Computed values

titanium disilicide (Cmcm), vacancy-mediated migration of Rh, replacing silicon, paired with a silicon vacancy, with a < c < b; RPBE on r2SCAN geometries (remark: not checked against measurements; activation energies built on it missed their lab check); migration energy in the (010) plane 1.12 eV; upper-bound activation energy for migration in three dimensions 2.35 eV; highest saddle-point energy for solute jumps, relative to the most stable solute–vacancy pair 1.12 eV